Simulation summary

Q: What does r²SCAN give for Sr4Ca3Mg [P4/mmm]?
A: The average Bader charge of Sr is 0.92 e, the average Bader charge of Ca is -0.72 e and the average Bader charge of Mg is -1.55 e.

Task: estimate the r2SCAN+U result for Co(VO)2(PO4)2·4H2O [P-1].
Answer: average Bader charge of Co 1.52 e, average Bader charge of V 2.17 e, average Bader charge of H 0.64 e, average Bader charge of P 3.89 e and average Bader charge of O -1.34 e

Q: What does r²SCAN give for Sc4Sb2AsSe [P2/m]?
A: The average Bader charge of Sc is 1.61 e, the average Bader charge of Sb is -1.59 e, the average Bader charge of As is -1.80 e and the average Bader charge of Se is -1.47 e.

Q: What does r²SCAN give for RhBiSb [P2₁/c, monoclinic]?
A: The average Bader charge of Rh is -0.55 e, the average Bader charge of Bi is 0.33 e and the average Bader charge of Sb is 0.22 e.

Task: estimate the r²SCAN result for TiNb3Ga2 [Cmmm].
Answer: average Bader charge of Ti 0.98 e, average Bader charge of Nb 0.25 e and average Bader charge of Ga -0.86 e

Q: What does r2SCAN+rVV10 give for IrTe2S6 [C2/m]?
A: The average Bader charge of Ir is 0.64 e, the average Bader charge of Te is 1.20 e and the average Bader charge of S is -0.51 e.

Task: estimate the r2SCAN+U result for MnSeO₃ [Pnma, orthorhombic].
Answer: average Bader charge of Mn 1.58 e, average Bader charge of Se 2.05 e and average Bader charge of O -1.21 e

Q: What does r2SCAN+rVV10 give for Na₃Cd₂NpSe₆ [C2/m, monoclinic]?
A: The average Bader charge of Na is 0.85 e, the average Bader charge of Cd is 0.91 e, the average Bader charge of Np is 1.92 e and the average Bader charge of Se is -1.05 e.

Q: What does r2SCAN+rVV10 give for TlAlBr4 [P2/c]?
A: The average Bader charge of Tl is 0.74 e, the average Bader charge of Al is 2.36 e and the average Bader charge of Br is -0.77 e.

Q: What does r²SCAN give for SrAu3Ga [P63/mmc]?
A: The average Bader charge of Sr is 1.48 e, the average Bader charge of Au is -0.71 e and the average Bader charge of Ga is 0.65 e.

Task: estimate the r²SCAN result for KPdBrF₂ [Cmcm, orthorhombic].
Answer: average Bader charge of K 0.89 e, average Bader charge of Pd 0.84 e, average Bader charge of Br -0.32 e and average Bader charge of F -0.71 e

Task: estimate the r²SCAN result for In₃Ga₂Sn₃ [P1̄, triclinic].
Answer: average Bader charge of In 0.15 e, average Bader charge of Ga -0.06 e and average Bader charge of Sn -0.11 e